First-principles data

Q: What does r²SCAN with HSE06 band edges give for the Se vacancy (V_Se) in Cu2S3SeSnZn [P1] (at the allowed chemical potentials that minimize its formation energy) (remark: further charges may be stable)?
A: The formation energy with the Fermi level at midgap is 1.11 eV.